{"compound": "the reaction SiClCH3* → SiCH3* + Cl* on Co/Si-terminated CoSi2(110)", "method": "optB88-vdW//rev-vdW-DF2", "remark": "the same calculation in rev-vdW-DF2 missed its lab check", "barrier height from the adsorbed reactant to the transition state [eV]": 0.33}
{"compound": "the reaction Ir(acac)(CO)2* → Ir(acac)(CO)* + CO* on Ir(111) precovered with 15.5 Zn per nm²", "system": "1.61 nm² cell, acac: acetylacetonate", "method": "RPBE//rev-vdW-DF2", "remark": "the reactant is unbound in this method, so this means little", "barrier height from the adsorbed reactant to the transition state [eV]": 1.50}